Calculated properties

interstitial H in the near-interface region of the Al2O3/In-terminated InP(001) system, 0.7 Å into the amorphous Al2O3 from interface 2, the lower cation-terminated (001) face of InP against Al2O3, bonded to 1 O at charge +1, bonded to 1 In at charge -1 / HSE06 (remark: one site in one model; a metastable level; the H stays a proton, with its electrons on the stack's own atoms; this method missed its lab check) / transition level above valence band of InP (0/-1): 1.08 eV / transition level below conduction band of InP (0/-1): 0.24 eV / transition level above valence band of amorphous Al2O3 (0/-1): 2.42 eV / transition level below conduction band of amorphous Al2O3 (0/-1): 3.02 eV